Simulation summary

PET-MAD predicts that a (10-10)-oriented surface of wurtzite manganese(II) oxide in P6₃mc has a non-dissociative H₂ adsorption energy for structures optimised and evaluated with a machine-learning interatomic potential of -0.65 eV.

PET-MAD predicts that a (001)-oriented surface of TiNb₄S₄ in C2/m has a non-dissociative H₂ adsorption energy for structures optimised and evaluated with a machine-learning interatomic potential of -0.16 eV.